DFT results

1. cubic ordered Zr<sub>0.75</sub>Ti<sub>0.25</sub>O<sub>2</sub> (P-43m, No. 215), +1.6% isotropic strain within the (001) plane: r2SCAN+D3(BJ)-ATM lowest optical phonon at the zone centre (negative if imaginary) 123.9 cm⁻¹, mean electronic relative permittivity 5.327, long-wavelength refractive index (mean over directions) 2.308, birefringence (extraordinary less ordinary index) 0.002
2. orthorhombic Ca<sub>2</sub>Au<sub>3</sub>Si (Pmm2, No. 25): PBEsol lowest optical phonon at the zone centre (negative if imaginary) 54.95 cm⁻¹
3. cubic Ti<sub>2</sub>WPt (Fm-3m, No. 225): PET-OMat-S (machine-learned potential) lowest optical phonon at the zone centre (negative if imaginary) 153.2 cm⁻¹
4. tetragonal LaAu<sub>2</sub>Zn<sub>2</sub> (I4/mmm, No. 139): HSE06 lowest optical phonon at the zone centre (negative if imaginary) 56.70 cm⁻¹
5. tetragonal In<sub>4</sub>Co (I4/mmm, No. 139): SevenNet-l3i5 (machine-learned potential) lowest optical phonon at the zone centre (negative if imaginary) 18.25 cm⁻¹
6. tetragonal Ti<sub>8</sub>Mo<sub>2</sub>NiPt (I4/mmm, No. 139), -1.5% isotropic strain within the (100) plane: EAM (force field) lowest optical phonon at the zone centre (negative if imaginary) 53.49 cm⁻¹
7. orthorhombic P<sub>2</sub>O<sub>3</sub> (Fdd2, No. 43): PBEsol lowest optical phonon at the zone centre (negative if imaginary) 50.98 cm⁻¹, mean electronic relative permittivity 2.825, long-wavelength refractive index (mean over directions) 1.681
8. tetragonal RuCu<sub>8</sub> (I4/mmm, No. 139): MACE-MPA-0 (machine-learned potential) lowest optical phonon at the zone centre (negative if imaginary) 122.5 cm⁻¹
9. LN-type ZnTiO<sub>3</sub>, uniaxially strained by +0.8% along [1-100]: PBEsol lowest optical phonon at the zone centre (negative if imaginary) 121.3 cm⁻¹, mean electronic relative permittivity 6.168, long-wavelength refractive index (mean over directions) 2.484
10. KGaSnS4 (I-4): PBEsol lowest optical phonon at the zone centre (negative if imaginary) 66.77 cm⁻¹, mean electronic relative permittivity 4.901, long-wavelength refractive index (mean over directions) 2.214, birefringence (extraordinary less ordinary index) -0.056
11. rhombohedral ordered InP<sub>0.8</sub>As<sub>0.2</sub> (R3m, No. 160): PBEsol lowest optical phonon at the zone centre (negative if imaginary) 34.65 cm⁻¹, mean lattice thermal conductivity at 300 K 28.73 W/(m K), lattice thermal conductivity across the c axis at 300 K 30.38 W/(m K), mean lattice thermal conductivity at 300 K with a single isotope of each element 28.85 W/(m K)
12. orthorhombic WMoRu<sub>5</sub>Ag (Amm2, No. 38): PBEsol lowest optical phonon at the zone centre (negative if imaginary) 105.6 cm⁻¹, electron-phonon coupling constant λ 0.389, electrons' mean free path at 300 K 5.086 nm
13. tetragonal Ag<sub>3</sub>CuAl<sub>4</sub> (P4/mmm, No. 123): HSE06 lowest optical phonon at the zone centre (negative if imaginary) 28.41 cm⁻¹
14. rhombohedral AuAlTe<sub>2</sub> (R-3m, No. 166): PET-OMat-S+D3(BJ) (machine-learned potential) lowest optical phonon at the zone centre (negative if imaginary) 43.01 cm⁻¹
15. alpha-Bi<sub>2</sub>Te<sub>3</sub>, uniaxially strained by +3% along [11-20]: LDA lowest optical phonon at the zone centre (negative if imaginary) 42.24 cm⁻¹
16. rhombohedral MgInCu<sub>3</sub>Ag (R3m, No. 160): PET-OMAD-S (machine-learned potential) lowest optical phonon at the zone centre (negative if imaginary) 45.60 cm⁻¹
17. tetragonal ordered AlP<sub>0.25</sub>As<sub>0.75</sub> (P-4m2, No. 115), +2% isotropic strain within the (001) plane: r2SCAN lowest optical phonon at the zone centre (negative if imaginary) 92.44 cm⁻¹, mean lattice thermal conductivity at 300 K 56.05 W/(m K), lattice thermal conductivity across the c axis at 300 K 62.51 W/(m K), lattice thermal conductivity along the c axis at 300 K 43.13 W/(m K), mean lattice thermal conductivity at 300 K with a single isotope of each element 56.05 W/(m K)
18. rhombohedral Sr<sub>6</sub>Ca<sub>2</sub>N<sub>4</sub>Se (R3m, No. 160), under biaxial strain of +1.6% in the (0001) plane, other dimensions fixed: PET-MAD-S 1.6 (machine-learned potential) lowest optical phonon at the zone centre (negative if imaginary) 54.62 cm⁻¹
19. orthorhombic Y<sub>2</sub>ZnSi<sub>2</sub> (Immm, No. 71): HSE12s lowest optical phonon at the zone centre (negative if imaginary) 90.88 cm⁻¹
20. hexagonal CrCo<sub>2</sub> (P6<sub>3</sub>/mmc, No. 194): vdW-DF2 lowest optical phonon at the zone centre (negative if imaginary) 74.15 cm⁻¹
21. monoclinic TaTi<sub>2</sub>CN<sub>2</sub> (Cm, No. 8): PBEsol lowest optical phonon at the zone centre (negative if imaginary) 153.2 cm⁻¹
22. Sn3Ge3C2 (R3m): PET-OMAD-S (machine-learned potential) lowest optical phonon at the zone centre (negative if imaginary) -31.21 cm⁻¹
23. Ge5SSe2Te2 (R3m): r2SCAN lowest optical phonon at the zone centre (negative if imaginary) 33.69 cm⁻¹
24. Ga6AlN7 (I-4m2): PET-OMat-S (machine-learned potential) lowest optical phonon at the zone centre (negative if imaginary) 97.30 cm⁻¹, mean lattice thermal conductivity at 300 K 104.5 W/(m K), lattice thermal conductivity across the c axis at 300 K 123.0 W/(m K), mean lattice thermal conductivity at 300 K with a single isotope of each element 118.9 W/(m K)